DFT results

α-Al2O3 [R-3c, #167], K at the Al position, net charge -2, off-centre K in the optimised geometry | r²SCAN | K–O distance for the 3 nearest O atoms among the neighbors of K and of its initial site 2.16 Å | k_stretch(K–O) for the 3 nearest O neighbouring K or its starting site 11.8 eV/Å² | interatomic distance between K and the 4th through 6th closest of the oxygen atoms adjacent to it or to its unrelaxed position 2.50 Å | stretching constant k(K–O) for the 4th–6th nearest O among atoms neighboring K or its starting site 2.4 eV/Å²
c-In2O3, K at the In position, indium site of S6 point symmetry, defect with charge -2 e | HSE06 | separation between the potassium atom and each of its 6 nearest oxygen atoms 2.51 Å | K–O bond-stretching force constant (6 nearest O neighbours) 2.5 eV/Å²